HSE predicts that N on Si's site next to Te on Si's site in diamond cubic Si (Fd-3m) (remark: shallow levels aren't counted) has a sole stable charge state q of 1 e.
r2SCAN+U+rVV10 predicts that the (101) surface of Mn(OH)Cl (Pnma) (ending in Cl over Cl) has an out-of-plane displacement of outer chlorine atoms (positive away from the slab centre) of -0.73 Å.
DD-RSH-CAM gives a Ga self-interstitial (Ga_i) in zincblende gallium arsenide (remark: further charges may be stable) a ZPL (e⁻ capture at q = +2) of 1.29 eV, a structural relaxation energy after a defect of charge +2 captures an electron of 0.31 eV, a peak photon energy emitted if electron capture by the +2 charge state is radiative of 0.98 eV and a full width at half maximum of the emission band at 300 K for electron capture at charge +2 of 0.30 eV.
r²SCAN gives the (101) surface of Nb9Ni4Ge (I4/mcm) (ending in half a plane of Nb over 2 Ni, 2 Nb, Ni, Nb, Nb, NbGe, Nb, Nb, Ni, 2 Nb, 2 Ni, 2 Nb and Ni) a work function Φ of 4.13 eV.